DFT results

formula  symmetry  system  functional  remark  result
tetragonal LiAlO2 (lithium aluminate)  No. 92  neutral vacancy on the aluminum sublattice, 32 atoms per supercell  PBEsol  -  net μ_spin per cell 3 Bohr magnetons; largest atomic spin magnetic moment 0.516 Bohr magnetons
monoclinic Ge3Si3N8  No. 5  neutral vacancy on the germanium sublattice (site 2 of 2), 28 atoms per supercell  PBEsol  -  net μ_spin per cell 4 Bohr magnetons; largest atomic spin magnetic moment 0.249 Bohr magnetons
LiMgN  Pnma  (001) surface, 12.5 Å film  HSE06@PBE  -  VBM depth below vacuum 3.64 eV
Al4P3As  Amm2  -  LDA  -  atomic volume 20.6 Å^3/atom
monoclinic hafnium zirconium titanium nitride HfZrTi4N6  No. 6  -  r2SCAN  -  DOS near EF (about ±0.4 eV) 0.393 states/eV per atom
trigonal scandium copper sulfide ScCuS2(11-20) surface  No. 156  slab thickness = 9.3 Å  PBEsol  -  surface energy per unit area 0.75 J/m²
trigonal gallium aluminum phosphide GaAl2P3  No. 156  neutral vacancy on the aluminum sublattice (site 1 of 2), 24-atom supercell, referenced to the pure elements  PBE+D3(BJ)  doubtful: it includes the strain energy of another functional's geometry  ΔEf 4.98 eV
rhombohedral MnSe (manganese selenide)  No. 166  neutral manganese on the selenium site, Se-rich limit, 28-atom supercell  LDA  doubtful: it includes the strain energy of another functional's geometry  ΔEf 3.80 eV
tetragonal SiO2 (silica)  No. 141  -  PBEsol  -  a-axis length 3.516 Å; cell length c 8.496 Å
monoclinic SnGeS2Se2  No. 6  two-dimensional crystal, 3L  vdW-DF-cx  doubtful: the gap is so narrow that the bands may be crossed or inverted  computed E_gap 0.06 eV
trigonal TaMoS2Se2  No. 156  aluminum-on-molybdenum substitution, 1 of 4 replaced  r2SCAN+rVV10  -  DOS near EF (about ±0.4 eV) 0.545 states/eV per atom
CuPt-ordered InGaSb2(11-20) surface  No. 160  slab thickness = 9.1 Å  PBE  -  electron affinity χ 3.95 eV